compound	space group	system	method	remark	result
Na2SiO3	Cmc21	+2.4% biaxial strain in the (010) plane, other dimensions held	PBEsol+D3	doubtful	hole conductivity effective mass (directional harmonic mean) 3.266 m₀
Pb2HfNbO6	P4/mmm	under biaxial strain of +2.25% in the (100) plane	GGA-PBEsol	-	E$_{strain}$ 14.83 meV per atom; avg. in-plane stress (+ = tension) 7.748 GPa
Ba2SrZr3O9	P4/mmm	-	GGA-PBE	-	electron band mass 0.51 m₀
ZrHf$_{2}$C$_{2}$N	P3m1, trigonal	-	MACE-MPA-0 (machine-learned potential)	-	wavenumber of the lowest-lying optical phonon at the Brillouin zone centre (negative if imaginary) 100.8 cm^-1
Pt$_{3}$Cu	Cmmm, orthorhombic	-	GGA-PBEsol	-	density of states N(E) averaged over approximately E$_{F}$ ± 0.2 eV 0.820 states/eV per atom
NaLaTi2O6	Fm-3m	-	HSE	-	computed min. direct gap 3.217 eV
Ru$_{4}$GeV	P-6, hexagonal	-	GGA-PBE	-	calculated density 9.999 g/cm^3; average nearest-neighbor distance ⟨d$_{NN}$⟩ 2.443 Å; cell length a 6.253 Å; unit-cell edge length c 7.766 Å; average distance from the V site to its 9 nearest neighbors 2.501 Å
Fe$_{2}$CoNi	P4mm, tetragonal	uniaxial strain ∥ [110]: +4.5%	GGA-PBEsol	-	net spin moment 1.93 μ_B/atom
PtPdNi$_{2}$	I-4m2, tetragonal	-	PET-OMat-S (machine-learned potential)	-	wavenumber of the lowest-lying optical phonon at the Brillouin zone centre (negative if imaginary) 140.3 cm^-1
PtNi2	Immm	-	r2SCAN+rVV10	doubtful: it includes the strain energy of another functional's geometry	ΔE$_{f}$ -0.09 eV per atom
Hf2ZrNbO8	Pmm2	-	DFT-LDA	doubtful: it includes the strain energy of another functional's geometry	ΔE$_{f}$ -3.58 eV per atom
Rb2CaH4	I4/mmm	-2% biaxial strain in the (110) plane	GGA-PBEsol	-	wavenumber of the lowest-lying optical phonon at the Brillouin zone centre (negative if imaginary) 56.83 cm^-1
VNbO$_{4}$	P2$_{1}$, monoclinic	spin-paired calculation	GGA-PBE	-	cell volume per atom 11.0 Å3/atom
ZnSO4	I-4	-	HSE06@PBE	-	computed energy gap 6.45 eV
ZrGeO$_{4}$	P-4m2, tetragonal	-	GGA-PBEsol	-	computed min. direct gap 0.919 eV
violarite (FeNi2S4)	Fd-3m	-1.5% biaxial strain in the (110) plane	GGA-PBEsol	-	density of states N(E) averaged over approximately E$_{F}$ ± 0.4 eV 0.530 states/eV per atom; E$_{strain}$ 4.375 meV per atom; avg. in-plane stress (+ = tension) -3.144 GPa
Mo3ReSe8	No. 25	-	r2SCAN+rVV10	-	ΔE$_{f}$ -0.60 eV per atom
PbZrO$_{2}$Se	P4/mmm, tetragonal	-	GGA-PBEsol	-	cell volume per atom 18.6 Å3/atom
ZrNb$_{2}$Si$_{3}$O$_{12}$	P1, triclinic	-	GGA-PBEsol	-	computed energy gap 0.66 eV
SnGe3O8	Pmmm	+3% biaxial strain in the (001) plane	GGA-PBE	-	cell volume per atom 11.1 Å3/atom
Mg$_{3}$ZnO$_{4}$	Pm-3m, cubic	[001]–[110] shear strain: +2.4%	RPBE	-	computed min. direct gap 2.959 eV
Al$_{4}$SbPS$_{3}$	P-6m2, hexagonal	4 GPa	PET-OMat-S+D3(BJ) (machine-learned potential)	-	cell volume per atom 19.4 Å3/atom
Sc2Al3B3N8	Pm	at 8 GPa	MACE-MPA-0 (machine-learned potential)	-	cell volume per atom 9.2 Å3/atom
Na$_{4}$FeO$_{3}$	Cc, monoclinic	ferromagnetic	GGA-PBEsol	-	maximum site-projected spin moment 3.284 μB